When Co₂Pt (space group Cmcm) is calculated with r2SCAN+rVV10, the calculated band gap is 0.0 eV.